{"compound": "reaction Rh(acac)(cod)* → Rh(CH3C(O)CHC(CH2)O)(cod)* + H* on Rh(111) precovered with 11.4 Al per nm²", "system": "1.57 nm² cell, acac: acetylacetonate, cod: 1,5-cyclooctadiene", "method": "r²SCAN+rVV10//rev-vdW-DF2", "remark": "the same calculation in rev-vdW-DF2 missed its lab check on clean surfaces' barriers; the layer has a lower arrangement that the search missed; the surface itself rearranges; the search may have missed a lower arrangement of the layer; the slab's lower magnetic state isn't used; it binds differently on the clean surface", "energy of the transition state less that on the clean surface, both relative to the gas [eV]": -0.21}